BaTe, (110) surface slab, about 10 Å thick, with Sr for the outermost Ba / PW91 / ionization potential 4.37 eV
monoclinic SnGeSe<sub>2</sub> in P2<sub>1</sub>/m, No. 11, nanosheet, 1 layer / HSE06@PBE / ionization potential 4.99 eV
rhombohedral BiSbSe<sub>2</sub>Te in R-3m, No. 166, nanosheet, 2 layers / HSE06@PBE / ionization potential 5.39 eV
In<sub>2</sub>SeS, antimony substitutional on selenium (Sb<sub>Se</sub>) in a sheet, 11.1% Sb / HSEsol (remark: doubtful: the k-mesh, or the interpolation on it, may be too coarse) / ionization potential 6.21 eV
SrS, (001) surface slab, about 9 Å thick, with Ca for the outermost Sr / optB88-vdW / ionization potential 4.85 eV
trigonal GaAl<sub>2</sub>Sb<sub>3</sub> (11-20) in P3m1, No. 156, 8.8 Å film / DFT-PBEsol / ionization potential 4.66 eV
monoclinic Li<sub>3</sub>Ga<sub>2</sub>AlO<sub>6</sub> (010) in C2/m, No. 12, 13.0 Å film / DFT-PBE / ionization potential 5.70 eV
trigonal GaAlP<sub>2</sub> (11-20) in P3m1, No. 156, 9.6 Å film / DFT (LDA) / ionization potential 5.79 eV